| formula | system | functional | remark | nearest-neighbour Co-Co distance of the antisite atom [Å] | shortest Co-Si interatomic distance around the antisite [Å] | Bader partial charge of the Co antisite defect atom [e] | m_Co,antisite (Hirshfeld) [Bohr magnetons] | Voronoi cell volume of the Co antisite atom [Å³] |
|---|---|---|---|---|---|---|---|---|
| Co substituting for Si at the coincidence interface of B20 CoSi(001) with two sheets of graphene | most stable site, one antisite atom per 0.77 nm², matched at 4:15 surface cells, rotated by 15°, graphene strained by 0.8% and -3% | r2SCAN+rVV10 | an idealized interface, with no sites tried inside the graphene; the host has moments that may be an artifact; the interface was relaxed in a higher electronic state | 2.28 | 2.58 | 0.20 | 1.88 | 13.3 |